Calculated properties

With PBE0-D3(BJ)//ωB97X-D3(BJ), we obtain for the reaction of RhCl(PF3)2 with SiH4 to form Rh(SiH3)(PF3)2 and HCl in the gas phase (remark: not checked against measurements; the saddle lies below the separated products) an activation enthalpy at 298 K (from separated reactants, singlet path) of -6.5 kJ/mol.
Calculations on the gas-phase protolysis Ru(EtCp)2 + HCOOH → Ru(EtCp)(HCOO) + EtCpH (EtCpH: 1-ethylcyclopentadiene) with ωB97M-V//ωB97X-D3(BJ) (remark: this method missed its lab check on activation energies; the saddle lies below the separated products) yield an activation enthalpy at 298 K (from separated reactants, singlet path) of 174.1 kJ/mol.
Calculations on the gas-phase abstraction Ru(C2H5)Cp(CO)2 + CH3 → Ru(C2H4)Cp(CO)2 + CH4 with PBE0-D3(BJ)//ωB97X-D3(BJ) (remark: the same calculation in ωB97M-V missed its lab check on activation energies) yield an activation enthalpy at 298 K (from separated reactants, doublet path) of 25.4 kJ/mol.
Calculations on the gas-phase reaction Mo(OMe)6 + H2O → Mo(OH)(OMe)5 + MeOH with r²SCAN-D4//PBE0-D3(BJ) (remark: not checked against measurements; the barrier from the reactants' complex may be much higher) yield an activation enthalpy at 298 K (one step, from separated reactants) of 46.3 kJ/mol.
With rev-vdW-DF2//PBE0-D3(BJ), we obtain for the gas-phase reaction BH2I → BI + H2 (remark: the same calculation in ωB97M-V missed its lab check on main-group barriers) an activation enthalpy at 298 K (one step) of 337.0 kJ/mol.
With PBE0-D3(BJ)//ωB97X-D3(BJ), we obtain for the gas-phase reaction MoH2Cp2 + Si(NH2)4 → MoH2(NHSi(NH2)3)Cp + CpH (second reactant: a molecular model of an amino group; surface modeled: silicon nitride) (remark: not checked against measurements; another of the model's groups binds in the highest saddle, which may lie too low) an activation enthalpy at 298 K (from separated reactants, singlet path) of 156.7 kJ/mol.
Calculations on the gas-phase reaction CH3CH2SH + cyclo[OSiH2OSiH2] → CH3CH2SSiH2OSiH2OH (second reactant: a molecular model of a siloxane ring of two Si; surface modeled: silica) with PBE0-D3(BJ)//ωB97X-D3(BJ) (remark: not checked against measurements) yield an activation enthalpy at 298 K (from separated reactants, singlet path) of 62.3 kJ/mol.
With PBE0-D3(BJ)//ωB97X-D3(BJ), we obtain for the gas-phase oxidative addition Rh(Me-amd)(CO)2 + H2 → RhH2(Me-amd)(CO)2 (Me-amd: N,N'-dimethylacetamidinate) (remark: the same calculation in ωB97M-V missed its lab check on activation energies) an activation enthalpy at 298 K (from separated reactants, singlet path) of 74.6 kJ/mol.
Calculations on the gas-phase reaction HfCpCl3 + SiF(OSiH3)3 → HfCl3F + Si(OSiH3)3(cyclo[CHCHCHCHCH]) (second reactant: a molecular model of a fluoride; surface modeled: silica) with r²SCAN-D4//ωB97X-D3(BJ) (remark: not checked against measurements) yield an activation enthalpy at 298 K (from separated reactants, singlet path) of 154.4 kJ/mol.
Calculations on the gas-phase oxidative addition Ir(MeCp) + HI → IrH(MeCp)I with PW6B95-D3(BJ)//ωB97X-D3(BJ) (remark: the same calculation in ωB97M-V missed its lab check on activation energies; strong spin-orbit coupling is left out) yield an activation enthalpy at 298 K (from separated reactants, triplet path) of -103.3 kJ/mol.
With PBE0-D3(BJ)//ωB97X-D3(BJ), we obtain for the gas-phase reaction SnCl4 + N2H4 → Sn(NH2NH)Cl3 + HCl (remark: the same calculation in ωB97M-V missed its lab check on activation energies; the saddle lies below the separated products) an activation enthalpy at 298 K (from separated reactants, singlet path) of 40.6 kJ/mol.
Calculations on the gas-phase reaction ZrCl3(NMe2) → ZrHCl3 + MeN=CH2 with PBE0-D3(BJ) (remark: not checked against measurements; the saddle lies below the separated products) yield an activation enthalpy at 298 K (one step) of 191.6 kJ/mol and an activation entropy at 298 K and 1 bar (one step) of -6 J/(mol K).
Calculations on the gas-phase reaction POCl3 + NH3 → POCl2(NH2) + HCl with ωB97M-V//PBE0-D3(BJ) in PySCF (remark: not checked against measurements; the barrier from the reactants' complex may be much higher) yield an activation enthalpy at 298 K (one step, from separated reactants) of 99.4 kJ/mol.
With PBE0-D3(BJ)//ωB97X-D3(BJ), we obtain for the gas-phase ligand exchange BBr3 + Al(CH3)3 → BBr2CH3 + Al(CH3)2Br (remark: not checked against measurements) an activation enthalpy at 298 K (from separated reactants, singlet path) of -4.5 kJ/mol.
With PBE0-D3(BJ), we obtain for the gas-phase reaction CF3CHCHC(CF3)O → CF2CCHC(CF3)O + HF (remark: the same calculation in ωB97M-V missed its lab check on main-group barriers) an activation enthalpy at 298 K (one step) of 308.2 kJ/mol and an activation entropy at 298 K and 1 bar (one step) of 2 J/(mol K).
With CCSD(T)//PBE0-D3(BJ), we obtain for the gas-phase reaction Nb(OEt)5 → Nb(OH)(OEt)4 + C2H4 (remark: not checked against measurements) an activation enthalpy at 298 K (one step) of 259.1 kJ/mol.
With rev-vdW-DF2//PBE0-D3(BJ), we obtain for the gas-phase reaction CH3N(CH3)CH2CH2NCH2 → HN(CH3)2 + CH2CHNCH2 (remark: the same calculation in ωB97M-V missed its lab check on main-group barriers) an activation enthalpy at 298 K (one step) of 191.2 kJ/mol.
With r²SCAN-D4//ωB97X-D3(BJ), we obtain for the gas-phase reaction TiI4 + H2O2 → Ti(OOH)I3 + HI (remark: the same calculation in ωB97M-V missed its lab check on activation energies) an activation enthalpy at 298 K (from separated reactants, singlet path) of -16.8 kJ/mol.
With ωB97M(2)//PBE0-D3(BJ), we obtain for the gas-phase reaction B(OtBu)3 + H2O → B(OH)(OtBu)2 + tBuOH (remark: not checked against measurements; the barrier from the reactants' complex may be much higher) an activation enthalpy at 298 K (one step, from separated reactants) of 97.6 kJ/mol.
With CCSD(T)//PBE0-D3(BJ), we obtain for the gas-phase reaction Ga(NHtBu)3 → Ga(NH2)(NHtBu)2 + Me2C=CH2 (remark: not checked against measurements) an activation enthalpy at 298 K (one step) of 274.3 kJ/mol.
Calculations on the gas-phase reaction GeH3(NMe2) → GeH2 + HNMe2 with ωB97M(2)//PBE0-D3(BJ) (remark: not checked against measurements) yield an activation enthalpy at 298 K (one step) of 221.0 kJ/mol.
Calculations on the gas-phase reaction GeMe3(vinyl) → GeHMe3 + C2H2 with PBE0-D3(BJ) (remark: not checked against measurements) yield an activation enthalpy at 298 K (one step) of 345.1 kJ/mol and an activation entropy at 298 K and 1 bar (one step) of 2 J/(mol K).
Calculations on the gas-phase reaction Al(CH3)3 + Si(OOH)(OSiH3)3 → Al(OOSi(OSiH3)3)(CH3)2 + CH4 (second reactant: a molecular model of a hydroperoxide; surface modeled: silica) with r²SCAN-D4//ωB97X-D3(BJ) (remark: not checked against measurements; another of the model's groups binds in the highest saddle, which may lie too low) yield an activation enthalpy at 298 K (from separated reactants, singlet path) of -62.8 kJ/mol.
With ωB97M-V//ωB97X-D3(BJ), we obtain for the gas-phase abstraction Ni(tmeda)Cl2 + H → Ni(tmeda)Cl + HCl (tmeda: tetramethylethylenediamine) (remark: this method missed its lab check on activation energies) an activation enthalpy at 298 K (from separated reactants, doublet path) of -76.6 kJ/mol.
With ωB97M(2)//PBE0-D3(BJ), we obtain for the gas-phase reaction W(NEt2)6 → WH(NEt2)5 + EtN=CHMe (remark: not checked against measurements) an activation enthalpy at 298 K (one step) of 235.2 kJ/mol.
With r²SCAN+rVV10//PBE0-D3(BJ), we obtain for the gas-phase reaction Pt(MeCp)(CH3)3 → Pt(CH3)2 + cyclo[C(CH3)CHCH(CH3)CHCH] (remark: the same calculation in ωB97M-V missed its lab check on main-group barriers) an activation enthalpy at 298 K (one step) of 192.4 kJ/mol.
Calculations on the gas-phase reaction Bi(NHtBu)3 → Bi(NH2)(NHtBu)2 + Me2C=CH2 with r²SCAN-D4//PBE0-D3(BJ) (remark: not checked against measurements) yield an activation enthalpy at 298 K (one step) of 241.5 kJ/mol.
Calculations on the gas-phase protolysis MoO2Cl2 + N2H4 → MoO2(NH2NH)Cl + HCl with r²SCAN-D4//ωB97X-D3(BJ) (remark: the same calculation in ωB97M-V missed its lab check on activation energies; the saddle lies below the separated products) yield an activation enthalpy at 298 K (from separated reactants, singlet path) of 5.5 kJ/mol.
With RPBE//PBE0-D3(BJ), we obtain for the gas-phase reaction SiH3OH → SiHOH + H2 (remark: the same calculation in ωB97M-V missed its lab check on main-group barriers) an activation enthalpy at 298 K (one step) of 235.3 kJ/mol.
With r²SCAN-D4//PBE0-D3(BJ), we obtain for the gas-phase reaction BMe2(StBu) → BMe2(SH) + Me2C=CH2 (remark: not checked against measurements) an activation enthalpy at 298 K (one step) of 204.1 kJ/mol.
Calculations on the gas-phase reaction AlMe2(OiPr) + NH3 → AlMe2(NH2) + iPrOH with PBE0-D3(BJ) (remark: not checked against measurements; the saddle lies below the separated products; the reactants first form a complex; the barrier from the reactants' complex may be much higher) yield an activation enthalpy at 298 K (one step, from separated reactants) of -35.6 kJ/mol and an activation entropy at 298 K and 1 bar (one step, from separated reactants) of -166 J/(mol K).
With ωB97M-V//PBE0-D3(BJ), we obtain for the gas-phase reaction SeH(OtBu) → SeH(OH) + Me2C=CH2 (remark: not checked against measurements) an activation enthalpy at 298 K (one step) of 225.8 kJ/mol, a Gibbs energy of activation at 298 K and 1 bar (one step) of 221 kJ/mol, a Gibbs energy of activation at 500 K and 1 bar (one step) of 219 kJ/mol and a Gibbs energy of activation at 700 K and 1 bar (one step) of 217 kJ/mol.